First-principles data

- Mo3Al [Pm-3n], vacancy-assisted manganese migration, on Mo's site, paired with a vacancy of Mo: r²SCAN QTAIM (Bader) net atomic charge of Mn at the saddle point -0.04 e, transition-state manganese magnetic moment 2.93 μ_B, transition-state relaxation volume -2.2 Å³, d_min(Mn-Mo) at the TS 2.45 angstrom, d_min(Mn-Al) at the TS 2.62 angstrom
- Os [P63/mmc], vacancy-assisted manganese migration, on Os's site, paired with a vacancy of Os: r²SCAN Bader charge of Mn in the lowest-energy configuration 0.80 e, magnetic moment of Mn in the lowest-energy state 3.02 μ_B, defect-induced volume change upon relaxation, lowest-energy state -4.9 Å³, shortest Mn–Os interatomic distance in the most stable configuration 2.65 angstrom